Simulation summary

According to DFT (PBEsol), tetragonal Np (space group P4/nmm) (biaxial ε∥ = +2.4%, (001) plane) has an electronic DOS in a window of about ±0.2 eV centered on the Fermi energy of 2.525 states/eV per atom, an average Fermi velocity of 1.869 10⁵ m/s and a mean in-plane stress (negative in compression) of 9.886 GPa.
According to PET-OMAD-S (machine-learned potential), Ca3YTe4 (space group Cmmm) has an E_form of -1.59 eV/atom.
At the EAM (force field) level, tetragonal Fe3CoPtNi (space group P4mm) (remark: doubtful: it relaxed to a cell whose proportions differ from the given one's by over 8%; without LO-TO splitting) shows an ω_max(Γ) of 284 cm-1.
According to DFT (PBEsol), trigonal PtTl2F6 (space group P-3m1) (remark: without LO-TO splitting) has an ω_max(Γ) of 567 cm-1.
According to SCAN, rhombohedral Hf5ZrSe3 (space group R3) (remark: doubtful: it includes the strain energy of another functional's geometry) has an E_form of -0.83 eV/atom.
At the PET-OMat-S (machine-learned potential) level, cubic EuMg2La (space group Fm-3m) (remark: without LO-TO splitting) shows an ω_max(Γ) of 185 cm-1.
According to MACE-MPA-0 (machine-learned potential), cubic HfFeRhIn (space group F-43m) (with the lattice vectors of HfFeRhAl) has a polycrystalline shear modulus in the Voigt-Reuss-Hill approximation of 104.0 GPa, an E_Hill of 278.9 GPa, a second-order elastic constant C11 of 381.1 GPa, a second-order elastic constant C12 of 245.9 GPa, a second-order elastic constant C44 of 138.9 GPa and a Voigt-Reuss-Hill Poisson ratio ν_VRH of 0.340.
According to TPSSh, rhombohedral AsInS2 (space group R3m) has a calculated min. direct gap of 1.454 eV.
According to OFR2, tetragonal LaPtGe2Si (space group I4mm) has an E_form of -0.81 eV/atom.
At the TM level, cubic Zr4Co7Ge6 (space group Im-3m) shows an electronic DOS in a window of about ±0.4 eV centered on the Fermi energy of 0.560 states/eV per atom.
At the GFN1-xTB (tight binding) level, rhombohedral PdPt3Se8 (space group R-3) (ε_biax = +2.4% in the (0001) plane, all other strains zero) shows an electronic DOS in a window of about ±0.4 eV centered on the Fermi energy of 0.502 states/eV per atom, an E_strain of 15.88 meV atom⁻¹ and a mean in-plane stress (negative in compression) of 4.932 GPa.
According to WC, rhombohedral Na5InF8 (space group R-3m) (C2/m starting geometry) (remark: doubtful: it includes the strain energy of another functional's geometry) has an energy difference ΔE with respect to the R-3m phase of 0.04 meV atom⁻¹.
According to DFT (PBEsol), HgGeH6 (space group Fm-3m) has a calculated bandgap of 0.00 eV.
At the PET-MAD-S 1.6 (machine-learned potential) level, orthorhombic Zr6AlCrO2 (space group Amm2) (P = 2 GPa) shows a volume per atom of 16.6 Å³ per atom.
At the PET-MAD-S 1.6 (machine-learned potential) level, AgInZnSiTe4 (space group I-4) (remark: without LO-TO splitting) shows an ω_max(Γ) of 217 cm-1.
At the DFT (PBEsol) level, monoclinic Hf2CoNi3Si4 (space group Cm) (strained +1.5% in shear between [001] and [010]) shows an electronic DOS in a window of about ±0.2 eV centered on the Fermi energy of 0.677 states/eV per atom, an E_strain of 0.765 meV atom⁻¹ and a σ_shear of 1.239 GPa.
At the optB88-vdW level, Cs3RhCl6 (space group R-3) (remark: doubtful) shows a harmonic average of the effective mass of holes over crystal directions of 5.990 m₀.
According to HSE06 hybrid DFT, tetragonal HfVCoSi2 (space group I-4m2) (with the lattice vectors of HfZrCoSi2) has a total magnetic moment per atom of 0.82 μB/atom.
According to HSE06 hybrid DFT, rhombohedral MnTeS2 (space group R-3m) (biaxial ε∥ = -2%, (0001) plane) has a total magnetic moment per atom of 0.96 μB/atom.
At the r2SCAN meta-GGA level, triclinic Zn2In2GaGe (space group P1) (biaxial ε∥ = +0.8%, (001) plane) shows a distance from Ga to its farthest first-shell neighbor of 2.754 angstrom and a lattice strain perpendicular to the (001) planes of -0.556 %.
According to HSE12, trigonal In5GaN3Sb3 (space group P3m1) has a calculated bandgap of 0.00 eV.
At the r2SCAN+rVV10 level, trigonal LuAgMo2O8 (space group P-3m1) shows a volume per atom of 16.1 Å³ per atom.
At the HSE06 hybrid DFT level, orthorhombic HfGeW2Si2 (space group Amm2) shows an E_form of 0.09 eV/atom.
At the LAK level, In2GeS4 (space group I-4m2) (at 8 GPa) shows an electronic DOS in a window of about ±0.2 eV centered on the Fermi energy of 0.115 states/eV per atom.